Simulation summary

Formula	Space group	Case	Functional	γ_surf [J/m^2]
YNi2P2 (yttrium nickel phosphide)	I4/mmm	(103) surface, Ni-terminated, with P beneath	DFT-r2SCAN	1.08
Ca2BiVO6 (calcium bismuth vanadium oxide)	Cmc21	(130) surface, CaO-terminated, with O beneath	DFT-r2SCAN	0.60